{"compound": "4H-SiC", "space_group": "P63mc", "system": "B on Si's site next to Mg on Si's site, 4H polytype, charge -2, spin 1/2, on the quasi-cubic site of Si and the quasi-cubic site of Si, about C1 symmetry", "method": "r2SCAN on HSE06 geometries", "total spin-up minus spin-down population of the B atoms [electrons]": -0.01, "total spin-up minus spin-down population of the C atoms [electrons]": 0.91, "total spin-up minus spin-down population of the Mg atoms [electrons]": 0.06, "total spin-up minus spin-down population of the Si atoms [electrons]": 0.04}
{"compound": "amorphous Zn2SiO4", "system": "reaction Zn-O + H2 → Zn-H + H-O of one molecule with one Zn-O bond, lowest found in a search over such bonds", "method": "r2SCAN on r2SCAN+rVV10 geometries", "remark": "the same calculation in r2SCAN+rVV10 missed its lab check on reaction energies; a learned potential made the glass; the search is unsure in glasses with a metal; reducing the cations instead may be far more favourable", "E(product) − E(empty glass) − E(free molecule) [eV]": -0.53}